DFT results

formula	system	theory	remark	standard Gibbs energy change at 25 °C [kJ/mol]
the aqueous conversion of [ZrCl(OH)2(H2O)3]⁺ (distorted octahedral, singlet) to [ZrCl(OH)2(H2O)4]⁺ (capped octahedral, singlet)	balanced by liquid water	ωB97M-V/SMD//B3LYP-D4 with no outer waters	not checked against measurements	21.4